When Bi1 K4 Rb2 Sb1 in P-6m2 is calculated with HSEsol, the calculated widest band gap in the vicinity of the Fermi level is 0.523 eV and the calculated E_gap (HOMO-LUMO) is 0.523 eV.

When Sb at the Se position in Li1 Rb1 Se2 Zn1 in I-4m2 (1 in 18) is calculated with CAM-B3LYP, the calculated widest band gap in the vicinity of the Fermi level is 4.048 eV, the calculated E_gap (HOMO-LUMO) is 4.048 eV, the total magnetization of the cell is 1 μB and the maximum atom-resolved spin moment is 0.370 μB.